vdW-DF gives the (1 0 0) surface plane of Mo4W2Ta2Ti (C2/m) (12.8 Å film) a work function of 3.86 eV. r²SCAN predicts that a neutral vacancy on the Sn sublattice (V_Sn) in Sn2AlPt9 (P4/mmm) (24-atom cell, from the pure elements) has a defect formation energy of 2.63 eV. r2SCAN-L predicts that the (0 0 1) surface plane of HgCs2F4 (I4/mmm) (7.1 Å film) (remark: doubtful: it includes the strain energy of another functional's geometry) has a surface energy of 0.16 J m⁻². rVV10 gives Bi substituting for Se in AgSe2NbO7 (Cmcm) (1 in 8) a total magnetization of the cell of 1 μ_B and a highest spin moment of any atom of 0.225 μ_B. HISS predicts that the (100) surface of Sc2NiIn2Sn4 (Cmmm) (8.5 Å film) has a computed band gap of 0.00 eV. LDA gives a 2D form of Sn5Mg3O8 (Cmm2) (1 layer) (remark: doubtful: it includes the strain energy of another functional's geometry) a heat of formation of -1.80 eV per atom. PBEsol predicts that P incorporated on the As sublattice (P_As) (site 2 of 3) in Cu3MnSr2As4 (P-4m2) (1 in 16) (remark: not the ground state) has an a-axis length of 4.275 Å, a c of 10.04 Å, an average nearest-neighbor distance at the 4-coordinate dopant site of 2.379 Å and a relative variation of the volume per atom of -0.557 %. PBEsol+DMFT gives VTi2C3 (I4/mmm) a largest screened d-shell local moment in the paramagnetic phase of 0.158 μ_B and a largest unscreened (instantaneous) d-shell local moment of 1.721 μ_B. LDA predicts that the (1 0 0) surface plane of HgP2 (Pna21) (4.9 Å film) has an electron affinity χ of 3.30 eV. vdW-DF-cx predicts that S incorporated on the N sublattice (S_N) (next to 3 V and 3 W) in WV2CrN4 (P-6m2) (1 in 16) (remark: doubtful: it includes the strain energy of another functional's geometry) has a substitution energy E_sub of 3.39 eV. PBEsol predicts that the (0 1 0) surface plane of SrO2 (C2/c) (3.8 Å film) has a surface energy of 0.78 J m⁻². HSE06 gives Br incorporated on the S sublattice (Br_S) (next to 1 Ag, 1 In and 2 Sb) in InAgSbS4 (Imma) (1 in 16) (remark: doubtful: the cells may differ in a second way, such as a distortion that only some of them made, so their differences needn't come from the stated change) a density of electronic states g(E) within roughly 0.4 eV on either side of the Fermi level of 0.171 states/eV per atom. LDA gives the (0 0 1) surface plane of NiYGe2 (Cmcm) (4.1 Å film) (remark: doubtful: it includes the strain energy of another functional's geometry) a surface energy of 1.48 J m⁻². mBEEF predicts that neutral antisite P on the In sublattice (P_In) (next to 3 P and 1 Sb) in GaIn2PSb2 (P3m1) (24-atom cell, from the pure elements) (remark: doubtful: it includes the strain energy of another functional's geometry) has a defect formation energy of 2.78 eV. r²SCAN predicts that the (10-11) surface of Fe2Ir3 (R-3m) (9.2 Å film) has a surface energy of 2.73 J m⁻². PBEsol+DMFT predicts that Cl substituting for O in BaTaRhO6 (P312) (5.56% Cl) has a largest screened d-shell local moment in the paramagnetic phase of 1.456 μ_B and a largest unscreened (instantaneous) d-shell local moment of 1.927 μ_B.